{"formula": "nickel indium oxide NiIn3O6", "sg": "R-3, #148", "xc": "r²SCAN+U", "calculated density [g/cm3]": 6.97, "energy above the lowest-energy combination of other phases [meV/atom]": 70, "electronic density of states at the Fermi level N(EF) [per eV per atom]": 0.07}
{"formula": "titanium manganese gold phosphide TiMnAuP", "sg": "Cm, #8", "xc": "r²SCAN+rVV10", "calculated density [g/cm3]": 9.68, "energy above the lowest-energy combination of other phases [meV/atom]": 74, "cohesive energy (E_coh) [eV atom⁻¹]": 4.71, "electronic density of states at the Fermi level N(EF) [per eV per atom]": 0.31}
{"formula": "D019 WCo3", "sg": "P63/mmc", "case": "no spin", "xc": "r2SCAN", "calculated density [g/cm3]": 13.36, "cohesive energy (E_coh) [eV atom⁻¹]": 5.40, "electronic density of states at the Fermi level N(EF) [per eV per atom]": 1.073}
{"formula": "Sc2SbS5", "sg": "P-1", "xc": "r²SCAN+rVV10", "calculated density [g/cm3]": 3.36, "energy above the lowest-energy combination of other phases [meV/atom]": 53, "cohesive energy (E_coh) [eV atom⁻¹]": 4.76}
{"formula": "CuBS2", "sg": "R-3m, #166", "xc": "r2SCAN", "calculated density [g/cm3]": 4.06, "cohesive energy (E_coh) [eV atom⁻¹]": 3.79, "electronic density of states at the Fermi level N(EF) [per eV per atom]": 0.119}
{"formula": "scandium hafnium oxide Sc2Hf4O11", "sg": "Amm2, #38", "xc": "r2SCAN", "calculated density [g/cm3]": 8.74, "energy above the lowest-energy combination of other phases [meV/atom]": 229, "cohesive energy (E_coh) [eV atom⁻¹]": 7.42}
{"formula": "indium boride In6B", "sg": "Imm2, #44", "xc": "r2SCAN", "calculated density [g/cm3]": 6.92, "cohesive energy (E_coh) [eV atom⁻¹]": 2.86, "electronic density of states at the Fermi level N(EF) [per eV per atom]": 0.39}
{"formula": "chromium niobium nitride CrNbN", "sg": "P4/nmm, #129", "xc": "r2SCAN", "calculated density [g/cm3]": 7.78, "cohesive energy (E_coh) [eV atom⁻¹]": 5.73, "electronic density of states at the Fermi level N(EF) [per eV per atom]": 0.406}
{"formula": "lanthanum scandium nitride La2ScN3", "sg": "P2_1/m, #11", "xc": "r2SCAN", "calculated density [g/cm3]": 6.19, "cohesive energy (E_coh) [eV atom⁻¹]": 6.04}
{"formula": "MgSnSb2", "sg": "R3m", "xc": "r²SCAN+rVV10", "calculated density [g/cm3]": 4.68, "energy above the lowest-energy combination of other phases [meV/atom]": 76, "cohesive energy (E_coh) [eV atom⁻¹]": 2.85, "electronic density of states at the Fermi level N(EF) [per eV per atom]": 0.07}
{"formula": "ordered Sc0.75Al0.25N", "sg": "I-43m, #217", "xc": "r2SCAN", "calculated density [g/cm3]": 4.25, "energy above the lowest-energy combination of other phases [meV/atom]": 130, "cohesive energy (E_coh) [eV atom⁻¹]": 6.27}
{"formula": "cobalt nickel germanide CoNi2Ge2", "sg": "P2_12_12_1, #19", "xc": "r2SCAN", "calculated density [g/cm3]": 8.59, "energy above the lowest-energy combination of other phases [meV/atom]": 28, "cohesive energy (E_coh) [eV atom⁻¹]": 4.54, "electronic density of states at the Fermi level N(EF) [per eV per atom]": 0.47}